Simulation summary

- monoclinic HfO2 (P21/c), In on Hf's site next to Ta on Hf's site, charge +1, spin 1/2, about C1 symmetry, nucleus: O with 3 Hf at 2.04 to 2.19 Å, 2.7 Å from the atom with the most spin: DFT-HSE06 (remark: the sign means little, as η is near 1) electric quadrupole interaction constant eQV_zz/h of O-17 -1.59 MHz, nuclear quadrupole coupling asymmetry η 0.93
- amorphous SiO2 surface with 4.1 OH groups per square nanometer, reaction O-H* + O-Sn(OH)3* → (O)2Sn(OH)2* + H2O (condensation; following O-H* + SnCl4 → O-SnCl3* + HCl and then O-SnCl3* + H2O → O-SnCl2(OH)* + HCl and then O-SnCl2(OH)* + H2O → O-SnCl(OH)2* + HCl and then O-SnCl(OH)2* + H2O → O-Sn(OH)3* + HCl; the grafted Sn is bonded to one O and one OH of the surface), 1.45 nm² supercell: r2SCAN+rVV10 (remark: one patch of a glass that a learned potential made) ΔE_ZPE for the activation barrier -0.07 eV, zero-point correction to ΔE_rxn to the separated products -0.11 eV
- bilayer of GaSe-type Ga2SeTe (Se-Ga-Ga-Te from the bottom) on GaSe-type Ga2SeTe (Te-Ga-Ga-Se from the bottom) in AbbA AccA stacking, site order: bottom to top, uppercase = anion: rev-vdW-DF2 (remark: not checked against measurements; sensitive to the choice of valence shells) total energy relative to AbbA BaaB stacking 74.97 meV per unit cell, d_int (distance between the layers' facing atomic planes) 3.894 Å
- 4H-silicon carbide, Ir_i defect, 4H polytype, charge 0, spin 1/2, about C1 symmetry, nucleus: Si with 3 C at 1.81 to 2.03 Å and 1 Ir at 2.14 Å, 2.87 Å from the atom with the most spin: DD-PBE0 on HSE06 geometries (remark: the isotropic part lacks core polarization) A_iso(²⁹Si) -70.2 MHz, axial component b of the ²⁹Si hyperfine tensor (A∥ = a + 2b) -4.01 MHz
- F replacing one S atom in isolated 1L puckered GeS: r2SCAN+rVV10 (remark: not checked against measurements) E_form (neutral) relative to the isolated F2 molecule and α-S -1.26 eV
- C-type scandia, V_Sc-V_O complex, charge -3, on the Sc site with 6 O at 2.12 Å, atom: Sc with 5 O at 2.07 to 2.23 Å, 2.0 Å from the defect: HSE06 ΔSCF on r2SCAN geometries (remark: such values missed their lab check, which had only other elements) Sc 2p BE shift referenced to the same crystallographic site in the pristine host -2.33 eV, Sc 2p core-level binding energy shift relative to the average over Sc sites in the perfect crystal -2.36 eV
- a shorted capacitor of polar (Pca21) Hf0.5Zr0.5O2 (001) between RuAl(110) electrodes, 8 cation planes thick, ordered alloy, CsCl-type RuAl strained to fit the film, abrupt single-domain model, polarization counted from cubic fluorite, with 1/2 F added for each outermost cation at its top interface, polarized away from the top interface: r2SCAN+rVV10 (remark: the same calculation in HSE06 missed its lab check) electron injection barrier at the electrode from which the polarization points away 1.53 eV, electron injection barrier at the electrode to which the polarization points 1.72 eV, p-type Schottky barrier with polarisation pointing away from the interface 3.09 eV, EF − EV at the interface that the polarisation points towards 2.90 eV
- interstitial hydrogen close to the interface between HfO2 and GaAs(110), 0.2 Å into the GaAs from interface 2, the lower (110) face of GaAs against HfO2, bonded to 1 O at charge +1, bonded to 2 Hf at charge -1, Fermi level at the VBM of GaAs, against H2 molecules: DFT-r2SCAN (remark: one site in one model; not checked against measurements) defect formation energy in charge state +1 0.31 eV, defect formation energy in charge state 0 1.42 eV
- gas-phase oxidative addition WCp2 + HBr → WHCp2Br: ωB97X-D3(BJ) W Hirshfeld charge (product) 0.25 e
- near-interface oxygen vacancy in a-Al2O3/a-SiO2, 2.6 Å into the amorphous Al2O3 from interface 1, total charge +2, reaction: H in the O vacancy + H on a nearby anion → the vacancy + H2: HISS + transition-state theory with a kT/h prefactor (remark: one path at one site in one model; the H2 is bound to the site; not checked against measurements) log10 of the ZPE-corrected forward rate constant in s⁻¹ at 125 °C 8.4, log10 of the ZPE-corrected forward rate constant in s⁻¹ at 400 °C 10.5
- molybdenum (Mo) (Im-3m), one iodine atom captured by a single vacancy, I in 14-fold Mo coordination: DFT-r2SCAN partial charge on iodine from Bader analysis -0.65 e, QTAIM atomic basin volume of I 20.2 Å³
- amorphous In-Ga-Zn oxide (In:Ga:Zn = 3:1:1), random O atom, defect-free: r2SCAN with a full core hole (remark: such values missed their lab check; a learned potential made the glass) lowest of 64 site-resolved oxygen K-edge absorption centroids (taken from 528 to 548 eV, spectra broadened by 1 eV and calibrated to the experimental ZnO peak) 537.89 eV, O K-edge absorption centroid (528–548 eV, 1 eV broadening, calibrated to the measured ZnO peak, maximum over 64 sites) 539.01 eV, site-to-site scatter of the normalized first moment of the O K-edge absorption spectrum (1σ, 64 sites) 0.23 eV, centre of gravity of the oxygen K-edge absorption spectrum in the range 528–548 eV (broadened by 1 eV, calibrated to the experimental ZnO peak), mean for the 15 sites with 2 In and 1 Ga nearest neighbours 538.39 eV, center of gravity of the O K-edge absorption from 528 to 548 eV (mean of the 7 sites coordinated to 2 In, 1 Ga and 1 Zn, with 1 eV broadening, energy scale calibrated to the measured ZnO peak) 538.57 eV, centre of gravity of the oxygen K-edge absorption spectrum in the range 528–548 eV (broadened by 1 eV, calibrated to the experimental ZnO peak), mean for the 5 sites with 2 In and 2 Zn nearest neighbours 538.42 eV
- [Au(C3H3N2)2]⁻(aq), linear, singlet, ligand bound by 2 ring N; ligand, in any protonation state: pyrazole: ωB97M-V/SMD//B3LYP-D4 with 12 explicit outer waters intrinsic atomic orbital charge summed over the explicit outer waters -0.30 e
- water-solvated [Pt(CH2N5)(OH)(H2O)2] complex, square planar, singlet, ligand bound by 1 ring N; ligand, in any protonation state: 5-aminotetrazolate: ωB97M-V/SMD//B3LYP-D4 with no outer waters Wiberg bond order of the Pt–N(ring) bond 0.52, WBI of the Pt–O(hydroxide) bond 0.54, minimum platinum–water Wiberg bond index 0.28, greatest Pt–Ow Wiberg index among the water ligands 0.29
- pristine CoSi2(111) terminated by a complete Si–Co–Si triple layer, C atom (bonded to H and 2 C; one of 3 alike) of intact adsorbed pyridine, coverage 0.91 × 10¹⁴ cm⁻²: PBEsol ΔSCF on r2SCAN+rVV10 geometries (remark: not checked against measurements) core-level C 1s binding-energy shift (relative to C bonded to H and 2 C in gaseous pyridine, a mean over 3 such atoms, after adding the adsorbate-free surface's work function) -0.70 eV
- baddeleyite (zirconium dioxide), V_O-Ca_Zr complex, charge +1, spin 1/2, on the O site with 3 Zr at a mean 2.09 Å, about C1 symmetry, nucleus: O with 3 Zr at 2.05 to 2.22 Å, 2.53 Å from the atom with the most spin: DFT-HSE06 (remark: this charge is never the stable one) isotropic part of the ¹⁷O hyperfine tensor -19.4 MHz, uniaxial hyperfine constant b of the oxygen-17 nucleus (A∥ = a + 2b) -16.3 MHz, electric quadrupole interaction constant eQV_zz/h of O-17 -1.82 MHz, nuclear quadrupole coupling asymmetry η 0.72, local spin population from Voronoi analysis 0.095 electrons, local s-channel spin population (PAW-sphere projection) 0.003 electrons
- OH⁻-induced Si–O bond scission in Si(CH3)(OH)2–OSiH3 (low-k OSG cluster model) in aqueous solution, associative attack at 1 molar etchant, with 4 more water molecules included explicitly: ωB97M-V/SMD//B3LYP-D4 (remark: this method missed its lab check) Gibbs free energy of association of the separated reactants into the reactant complex at 25 °C -14.7 kJ mol⁻¹, G(TS1) − G(separated reactants) for Si–O formation at 25 °C 48.2 kJ mol⁻¹, ΔG of the adduct intermediate with respect to the separate reactants at 25 °C 25.3 kJ mol⁻¹, G_rel(TS2) at 25 °C (Si–O bond rupture, isolated reactants = 0) 36.9 kJ mol⁻¹, product-complex free energy at 25 °C, referenced to the free reactants -11.9 kJ mol⁻¹
- zinc-blende gallium phosphide (F-43m), V_P-Si_Ga complex, charge -1, spin 1/2, about C1 symmetry, nucleus: P with 4 Ga at 2.35 to 2.40 Å, 2.4 Å from the atom with the most spin, mean of 2 alike: DD-PBE0 on HSE06 geometries (remark: a lower, rearranged state exists) local spin population from Voronoi analysis 0.042 electrons
- Mn-for-Ni substitution at the coincidence-type interphase boundary between (110)-oriented NiAl and (0001)-oriented Ru, one solute per 0.93 nm² of interface, lattice-matched at 8:15 surface cells with a 30° twist, mismatch strain of -0.2% and -2.2% taken up by Ru: DFT-PBEsol (remark: not checked against measurements; an idealized interface, with no sites tried inside the Ru) lowest segregation energy, referenced to a substitutional site in bulk NiAl (negative values favour segregation) -0.58 eV
- aluminum arsenide (AlAs) (F-43m), under uniaxial tension along [211], all other stress components relaxed: RPBE (remark: the same calculation in r2SCAN missed its lab check) ideal strength in tension (first peak of the true stress vs. strain curve) 12.7 GPa
- indium interstitial in amorphous Ta3N5, charge q = +3, average of all cells: HSE06 on r2SCAN geometries (remark: not checked against measurements; a learned potential made the glass; a lower path may be missing) effective migration barrier over 10 Å, measured from the lowest site 3.91 eV
- β-Ga2O3(010) slab with a fluorinated surface holding 11.6 F per nm², ligand transfer F* + AlH(CH3)2 → H* + AlF(CH3)2, which hands H to a top Ga atom (originally bonded to 3 F and 2 O), 1.37 nm² surface cell: HSE06-D3(BJ)//r2SCAN+rVV10 (remark: not checked against measurements; the surface is metastable, as it has a lower form) energy of the most strongly bound state found relative to the separated reactants -3.37 eV, reaction energy from the most stable bound state found to the separated products 2.08 eV
- amorphous ternary oxide containing indium and zinc in a mole ratio of 1 to 5, O atom (neighbours Zn at 2.01 Å (which has 4 O), Zn at 2.02 Å (4 O), In at 2.07 Å (4 O), Zn at 2.13 Å (5 O); 2.55 Å from the defect) at an O vacancy (charge 0; the missing O was bonded to 3 In and 2 Zn; nearest metals In at 1.5 Å, Zn at 2.2 Å, Zn at 2.3 Å, In at 2.6 Å and In at 2.6 Å): r2SCAN with half a core hole (remark: such values missed their lab check; a learned potential made the glass) change in oxygen K-edge X-ray absorption onset energy from that of the same atom without the defect -1.07 eV, O K-edge XAS spectral centroid relative to that of the same atom in the absence of the defect -0.53 eV
- TiI4 adsorbed on the N(CH3)2-precovered, Si-terminated C54-TiSi2(111) surface (3.7 N(CH3)2/nm²), surface cell area 1.36 nm²: optB88-vdW//rev-vdW-DF2 (remark: the same calculation in rev-vdW-DF2 missed its lab check on clean surfaces) chemisorption or physisorption energy (negative if bound) -1.02 eV